{"compound": "monoclinic O2Zr", "space_group": "P21/c, monoclinic", "system": "fluorine–titanium defect pair (F(O)–Ti(Zr)), charge 0, spin 1/2, on the O site with 3 Zr at a mean 2.09 Å, about C1 symmetry, nucleus: Zr with 7 O at 2.07 to 2.26 Å, 3.41 Å from the atom with the most spin", "method": "PBEsol on HSE06 geometries", "remark": "not checked against measurements", "quadrupole coupling eQVzz/h of ⁹¹Zr [MHz]": -20.8}
{"compound": "HfZrO4", "space_group": "Pc", "system": "Si on Hf's site next to interstitial H, polar orthorhombic phase, Hf and Zr in alternate (001) planes, charge 0, spin 1/2, about C1 symmetry, nucleus: Zr with 7 O at 2.09 to 2.31 Å, 3.3 Å from the atom with the most spin", "method": "PBEsol on HSE06 geometries", "remark": "this charge is never the stable one", "quadrupole coupling eQVzz/h of ⁹¹Zr [MHz]": 18.5, "net spin on the atom (in its Voronoi cell) [electrons]": 0.007}